DFT results

WCl5 adsorbed on a full inhibitor layer of acetic acid (bound by AcOH + NH2* → C2H3O2* + NH3; 4.3 per nm²) on a-Si3N4 with 4.3 NH2/nm² and 4.3 NH/nm² (cell footprint 1.16 nm²) was studied in transition-state theory on rev-vdW-DF2//r2SCAN+rVV10 (remark: not checked against measurements; one patch of a glass that a learned potential made; the slab has a lower form; with estimated vibrations), where its Arrhenius activation energy of molecular desorption at 400 °C equals 0.82 eV, its log10 of the first-order rate constant for molecular desorption in s⁻¹ at 250 °C equals 9.6, its log10 of the first-order rate constant for molecular desorption in s⁻¹ at 400 °C equals 11.4 and its log10 of the first-order rate constant for molecular desorption in s⁻¹ at 550 °C equals 12.5.
Within transition-state theory on rev-vdW-DF2//r2SCAN+rVV10, bis(cyclopentadienyl)dimethylhafnium adsorbed on a full inhibitor layer of (dimethylamino)trimethylsilane (bound by SiMe3(NMe2) + H* → SiC3H9* + C2H7N; 2.5 per nm²), less one molecule per cell, on a-HfO2 with an OH site density of 6.7 sites/nm² (cell footprint 1.19 nm²) (remark: not checked against measurements; one patch of a glass that a learned potential made; with estimated vibrations) is found to have an Arrhenius activation energy of molecular desorption at 250 °C of 0.76 eV, a log10 of the first-order rate constant for molecular desorption in s⁻¹ at 150 °C of 8.8, a log10 of the first-order rate constant for molecular desorption in s⁻¹ at 250 °C of 10.5 and a log10 of the first-order rate constant for molecular desorption in s⁻¹ at 350 °C of 11.7.
Mo(CO)6 adsorbed on a full inhibitor layer of HCOOH (bound by HCOOH + OH* → CHO2* + H2O; 4.1 per nm²) on amorphous SiO2 with 4.1 OH per nm² (1.45 nm² cell) was studied in transition-state theory on HSE06-D3(BJ)//r2SCAN+rVV10 (remark: not checked against measurements; one patch of a glass that a learned potential made; the slab has a lower form; with estimated vibrations), where its Arrhenius activation energy of molecular desorption at 250 °C equals 0.48 eV, its log10 of the first-order rate constant for molecular desorption in s⁻¹ at 150 °C equals 10.6, its log10 of the first-order rate constant for molecular desorption in s⁻¹ at 250 °C equals 11.8 and its log10 of the first-order rate constant for molecular desorption in s⁻¹ at 350 °C equals 12.5.
Mo(CO)6 adsorbed on a full inhibitor layer of ethanethiol (bound by EtSH + OH* → C2H5S* + H2O; 4.5 per nm²) on a-Al2O3 with an OH site density of 7.2 sites/nm² (cell footprint 1.11 nm²) was studied in transition-state theory on HSE06-D3(BJ)//r2SCAN+rVV10 (remark: not checked against measurements; one patch of a glass that a learned potential made; the slab has a lower form; with estimated vibrations), where its Arrhenius activation energy of molecular desorption at 250 °C equals 0.43 eV, its log10 of the first-order rate constant for molecular desorption in s⁻¹ at 150 °C equals 11.3, its log10 of the first-order rate constant for molecular desorption in s⁻¹ at 250 °C equals 12.3 and its log10 of the first-order rate constant for molecular desorption in s⁻¹ at 350 °C equals 12.9.
Within transition-state theory on r2SCAN+rVV10, 1,2,4-triazole adsorbed on clean Ru(0001) (cell footprint 1.01 nm²) is found to have an Arrhenius activation energy of molecular desorption at 250 °C of 1.60 eV, a log10 of the pre-exponential factor for molecular desorption in s⁻¹ at 250 °C of 18.2, a log10 of the first-order rate constant for molecular desorption in s⁻¹ at 150 °C of -0.9, a log10 of the first-order rate constant for molecular desorption in s⁻¹ at 250 °C of 2.8, a log10 of the first-order rate constant for molecular desorption in s⁻¹ at 350 °C of 5.2 and a log10 of the first-order rate constant for molecular desorption in s⁻¹ at 450 °C of 7.0.
Within transition-state theory on r2SCAN+rVV10, TiCl4 adsorbed on a full inhibitor layer of acetylacetone (enol) (bound by Hacac → C5H7O2* + ½ H2; 3.4 per nm²), less one molecule per cell, on bare TiN(100) slab (cell footprint 1.78 nm²) (remark: not checked against measurements; it binds more strongly between the inhibitors; the adsorbed precursor is ionized, so this holds only at about one per cell; with estimated vibrations) is found to have an Arrhenius activation energy of molecular desorption at 250 °C of 0.87 eV, a log10 of the pre-exponential factor for molecular desorption in s⁻¹ at 250 °C of 16.2, a log10 of the first-order rate constant for molecular desorption in s⁻¹ at 150 °C of 5.8, a log10 of the first-order rate constant for molecular desorption in s⁻¹ at 250 °C of 7.8 and a log10 of the first-order rate constant for molecular desorption in s⁻¹ at 350 °C of 9.1.
Within transition-state theory on rev-vdW-DF2//r2SCAN+rVV10, tetrakis(dimethylamido)hafnium adsorbed on a full inhibitor layer of butanal (bound by butanal → C4H7O* + ½ H2; 4.0 per nm²), less one molecule per cell, on clean W(110) (cell footprint 1.48 nm²) (remark: not checked against measurements; with estimated vibrations) is found to have an Arrhenius activation energy of molecular desorption at 250 °C of 0.82 eV, a log10 of the first-order rate constant for molecular desorption in s⁻¹ at 150 °C of 9.3, a log10 of the first-order rate constant for molecular desorption in s⁻¹ at 250 °C of 11.2 and a log10 of the first-order rate constant for molecular desorption in s⁻¹ at 350 °C of 12.4.